Calculated properties

| Crystal | System | Functional | Result |
|---|---|---|---|
| the third transition state in the aqueous cleavage of the Ge-N bond of GeF3-NHGe(OH)3 (a cluster model of the oxidised surface of a nitride of Ge) by HCl | 3 further explicit waters, etchant at 1 mol/L, its parts already together, associative path; at this point: Ge-O forms | ωB97M-V/SMD//B3LYP-D4 | Wiberg index of the scissile Ge–N bond to the leaving group 0.52; IAO charge on the central Ge atom 1.69 e; q_IAO(leaving N) -0.88 e; bond order (Wiberg) of the nascent Ge–O bond 0.04 |
| first transition state in the aqueous cleavage of the Ge-N bond of Ge(OH)3-NHGeH3 (a cluster model of germanium oxynitride) by water | 3 further explicit waters, in pure water, associative path; at this point: Ge-O forms and 2 H transfers | ωB97M-V/SMD//B3LYP-D4 | Wiberg index of the scissile Ge–N bond to the leaving group 0.52; IAO charge on the central Ge atom 1.67 e; q_IAO(leaving N) -0.86 e; bond order (Wiberg) of the nascent Ge–O bond 0.28 |
| second intermediate in the aqueous cleavage of the Ge-N bond of GeF3-NH2 (a cluster model of the oxidised surface of a nitride of Ge) by acid hydrolysis with H3O⁺ | 3 further explicit waters, etchant at 1 mol/L, associative path; at this point: adduct | ωB97M-V/SMD//B3LYP-D4 | Wiberg index of the scissile Ge–N bond to the leaving group 0.61; IAO charge on the central Ge atom 1.91 e; q_IAO(leaving N) -0.76 e; Wiberg bond index of the newly formed Ge–O bond 0.61 |